crystal; space group; system; observed; functional; remark; result
beta-InSe; -; -; electronic permittivity 6.7 (β, in the basal plane, 298 K, Lorentz oscillator reflectance fit); DFT (r2SCAN); -; r2SCAN electronic dielectric constant 7.08
Ru₂Co; P3̄m1, no. 164; -; -; DFT-PBEsol; the magnetic order is undecided; net magnetic moment μ 0.00 μ_B/atom
wurtz-kesterite ZnCu₂GeS₄; -; -; -; DFT (r2SCAN); -; ΔE_f -0.56 eV atom⁻¹
Fe₃B₂; P4/mbm, no. 127; -; -; DFT (r2SCAN); -; "shear modulus G 158.7 GPa; modulus of elasticity in tension 388 GPa"
Ti₂CdY₂S₇; C2/m, no. 12; double counting: fixed, bands: pbesol, kelvin: 600; -; PBEsol+DMFT at 600 K with a fixed double counting; -; magnetic-ion character at the poorer band edge in DMFT, set to 0 if gapless or if a wide band determines the gap 0.00 %
MnFe2; Cmcm; (131) surface; -; DFT (r2SCAN); -; surface energy per unit area 1.77 J m-2
Zn2AsN3; Imm2; -; -; DFT (r2SCAN); -; B_0 167 GPa
beta-SrCN₂; -; -; -; DFT (r2SCAN); -; net magnetic moment μ 0.00 μ_B/atom